[DFT-LDA] monoclinic CoPtAl2 (#4): net magnetization = 0.00 μB per atom
[DFT-LDA] RhMn (Pm-3m), on the lattice of RhGa: net magnetization = 2.00 μB per atom
[rMS-RPBEl] tetragonal Cs2MnF2Cl4 (#139): net magnetization = 0.33 μB per atom
[r2SCAN meta-GGA] Ti2Os (P-3m1): net magnetization = 0.42 μB per atom
[DFT (PBEsol)] orthorhombic BeHgMnSe3 (#44), on the lattice of BeHgCdSe3: net magnetization = 0.83 μB per atom
[PBEsol+U] CoSnCl5F (P1), at 0.5 GPa: net magnetization = 0.38 μB per atom
[PBEsol+SOC] cubic V3CrRu4 (#229): net magnetization = 0.43 μB per atom
[DFT-LDA] hexagonal ZrNi2Ag3 (#191), on the lattice of ZrNi2Zn3: net magnetization = 0.00 μB per atom
[OFR2] tetragonal Ba2CrNbSO5 (#107) (remark: not the ground state): net magnetization = 0.30 μB per atom
[DFT (PBEsol)] α-Sr2VO4 (#139), +3% biaxial strain in the (001) plane, other dimensions held: net magnetization = 0.12 μB per atom
[r2SCAN meta-GGA] tetragonal Mo6Mn4CoPd (#139), on the lattice of V6Mn4CoPd (remark: doubtful): net magnetization = 0.61 μB per atom
[PBEsol+SOC] cubic Mn2FeSi (#216) (remark: not the ground state; doubtful): net magnetization = 0.50 μB per atom
[r2SCAN meta-GGA] cubic MnCu2Ga (#225): net magnetization = 0.98 μB per atom
[TM] B2 MnPd, +2.4% biaxial strain in the (001) plane, other dimensions held (remark: not the ground state): net magnetization = 2.24 μB per atom
[r²SCAN+rVV10] rhombohedral TiV2MoO6 (#146), -1.2% biaxial strain in the (11-20) plane (remark: doubtful): net magnetization = 0.20 μB per atom
[PBEsol+SOC] tetragonal FeCuZn6 (#123) (remark: not the ground state): net magnetization = 0.23 μB per atom
[r2SCAN meta-GGA] hexagonal Ni3N (#187), on the lattice of Mn3N: net magnetization = 0.17 μB per atom
[DFT-LDA] cubic MnGe4 (#229): net magnetization = 0.42 μB per atom
[PBEsol+U] tetragonal AgCr2BiF8 (#97): net magnetization = 0.67 μB per atom
[DFT-LDA] tetragonal VZnSe2 (#115), on the lattice of VMnSe2: net magnetization = 0.00 μB per atom
[HISS] tetragonal AuCoPd2As2 (#115): net magnetization = 0.41 μB per atom
[DFT (PBEsol)] cubic Ni2AlSi (#225), on the lattice of Ru2AlSi: net magnetization = 0.00 μB per atom
[DFT (PBEsol)] tetragonal Pr2Ti2O5S2 (#139): net magnetization = 0.35 μB per atom
[DFT (PBEsol)] MnNi3Ga2 (P-3m1), -1.5% biaxial strain in the (0001) plane: net magnetization = 0.63 μB per atom